Calculated properties

Within HSE06 hybrid DFT, monoclinic La4Bi2AsP in P2/m is found to have a computed E_gap of 0.00 eV.

Within HSE06 hybrid DFT, monoclinic CuAu2F8 in P2_1/c is found to have a computed E_gap of 3.80 eV.

tetragonal Ba3ZnON2 in P4/mmm was studied in GW (G₀W₀@r²SCAN), where its computed E_gap equals 1.43 eV.

tetragonal SnP in P4/mmm was studied in HSE06 hybrid DFT, where its computed E_gap equals 0.00 eV.

Within HSE06 hybrid DFT, monoclinic Sr2PaP3 in C2/m is found to have a computed E_gap of 1.50 eV.

Within HSE06 hybrid DFT, monoclinic Ca2GaNbO6 in C2/m is found to have a computed E_gap of 5.06 eV.

Ba3CrNp2O9 in P-3m1 was studied in HSE06 hybrid DFT, where its computed E_gap equals 2.05 eV.

Within r²SCAN+rVV10, monoclinic Na2ThSnTe4 in P2/m is found to have a computed E_gap of 0.96 eV.

orthorhombic FeGeOSe in Pca2_1 was studied in HSE06 hybrid DFT, where its computed E_gap equals 2.20 eV.

Within r²SCAN+rVV10, rhombohedral Bi2AsP in R3m is found to have a computed E_gap of 0.00 eV.

Within r²SCAN+rVV10, orthorhombic Fr2PtPo2 in Immm is found to have a computed E_gap of 0.73 eV.

triclinic Mg2(Se2O5)(SeO3) in P-1 was studied in HSE06 hybrid DFT, where its computed E_gap equals 5.23 eV.